Computed values

According to r²SCAN, the Ca(Mo) defect in barium molybdate (BaMoO4) [C2/c, no. 15] (substituted fraction x = 1/4) has a total spin moment per cell of 4 μB and a largest on-site spin moment of 0.743 μB. According to HSE06, the Au(Ni) defect in ZrNi2Si2 [I4/mmm, no. 139] (substituted fraction x = 1/10) has an energy of substitution of 1.4 eV. At the r²SCAN level, the In(Si) defect in beta-silicon nitride [P6_3/m, no. 176] (substituted fraction x = 1/12) shows an a-axis length of 7.727 Å, a c of 2.954 Å, an average distance from the impurity site to the 4 nearest atoms of 2.020 Å and a per-atom volume change ΔV/V0 of 4.984 %. At the r²SCAN+D3(BJ) level, a 2D slab of VPtSSe3 [Cm, no. 8] (1L) shows a cleavage energy of 0.5 J/m². According to v2-sregTM, the neutral V(Y) defect (site 2 of 3) in Y5ZrSb6 [C2/m, no. 12] (36-atom supercell) has a density of states N(E) averaged over approximately EF ± 0.4 eV of 0.241 states/eV per atom. According to EAM (force field), Ti8Ta [I4/mmm, no. 139] has a second-order elastic constant C44 of 57.95 GPa, an isotropic Poisson ratio (VRH) of 0.363, an isotropic aggregate VP of 4.951 km/s, a transverse elastic wave velocity in the polycrystal of 2.298 km/s and an elastic-constant Debye temperature TD of 294.8 K. According to HSE06, the neutral Ga(Sc) defect (next to 4 Cu, 1 Ga, 3 Ru and 6 Sc) in Sc4RuCu2Ga [R-3m, no. 166] (32-atom supercell) has a density of states N(E) averaged over approximately EF ± 0.4 eV of 0.460 states/eV per atom. At the GGA-PBEsol level, indium bismuthide (InBi) [Pmmn, no. 59] shows an a-axis length of 3.290 Å, a cell parameter along the b axis of 5.668 Å, a c of 6.220 Å, a ρ of 9.271 g cm⁻³, an average nearest-neighbor distance ⟨dNN⟩ of 3.108 Å and a closest atom–atom distance of 3.108 Å. At the r²SCAN+rVV10 level, Fr2WOCl5 [I4mm, no. 107] shows a ΔEf of -1.9 eV per atom. At the GGA-PBEsol level, the (110) surface of CoNiCu3Al5 [P4mm] (4.1 Å film) shows an E_vac − EF of 4.7 eV. At the TASK level, the (0 1 0) RbBeCl3 surface [Cmc2_1, no. 36] (6.9 Å slab) (remark: doubtful) shows a calculated minimum direct band gap of 7.233 eV. At the TM level, Ta5Rh [P4/mmm, no. 123] shows a density of states N(E) averaged over approximately EF ± 0.4 eV of 0.828 states/eV per atom.